Calculated properties

diffusion of the Cu vacancy along the coincidence interface of Al-terminated θ-CuAl2(001) with two sheets of graphene, matched at 3:20 surface cells, rotated by 15°, graphene strained by 3.5% and -0.4% by RPBE+D4 (remark: the same calculation in r2SCAN missed its lab check; an idealized interface; its electronic state is unsure; its dispersion energy is unsure) → E_segr vs the same defect in bulk CuAl2 (<0 = bound) -0.11 eV